the Bethe-Salpeter equation (on r²SCAN's bands, from HSE06's gap) run on HNO3XeF2 [Pnma], gap: HSE06 finished: optical gap (first bright exciton, based on the HSE06 fundamental gap) = 3.35 eV
DFT (r2SCAN) run on indium(III) molybdate [Pbcn], B interstitial (B(i)) finished: E_bind (single B interstitial) = -0.76 eV, effective volume of one added boron atom = -11.3 Å^3, change in total magnetic moment of the cell on adding one B atom = 1 μB
DFT (r2SCAN) run on Rh3NiSr2 [R-3m] finished: formation energy = -0.22 eV per atom
r²SCAN+rVV10 run on AuLaRaS3 [Cmcm] finished: magnetic moment = 0.00 μB per atom